Calculated properties

Crystal & Space group & System & Functional & Remark & Result \\
\hline
monoclinic ZnBe₃STeSe₂ & #8 & - & r2SCAN+D4 & - & enthalpy of formation -0.82 eV per atom \\
monoclinic lutetium tantalum oxide LuTaO₄ & #13 & - & PBE & - & mean separation ⟨d⟩ between tantalum and its 6 closest neighbors 2.023 Å \\
tin lead selenide SnPbSe₂ & - & freestanding sheet & SCAN & doubtful & CBM depth below vacuum 3.02 eV \\
orthorhombic ordered Mg₀.₅Zn₀.₅F₂ & #65 & aluminum dopant on a zinc site, doped at 1 in 4, biaxially strained by -2% in the (001) plane (tetragonal {001}) & PBE & - & energy of substitution -1.36 eV \\
hexagonal TaBiN₂S & #187 & neutral sulfur-site vacancy (6-fold site), 30 atoms/cell & r2SCAN & - & average outward movement of the atoms coordinating the defect site -0.014 Å; displacement d_max of the most displaced host atom 0.113 Å \\
diamond (C) & - & (110) slab, film thickness: 3.8 Å, termination: H & vdW-DF-cx & - & ionization potential (IP) 3.98 eV \\
trigonal cobalt nickel silicide Co₂NiSi₆ & #164 & - & LDA & - & lattice constant a 3.739 Å; cell length c 9.220 Å \\
orthorhombic ordered Sc₀.₇₅In₀.₂₅N & #65 & mercury dopant on an indium site, 1 out of 4 & LDA & - & energy of substitution 3.22 eV \\